Cu4Rh2NiAl7 (C2/m) by HSE06 → computed bandgap energy 0.0 eV